DFT results

baddeleyite-type hafnium dioxide, Al–Mg complex ($\mathrm{Al_{Hf}}$–$\mathrm{Mg_{Hf}}$) by PBE0 (remark: the host may rearrange around Al_Hf–Mg_Hf(0); the host may rearrange around Al_Hf–Mg_Hf(-1)) -> (-/0) charge transition level above the VBM 1.23 eV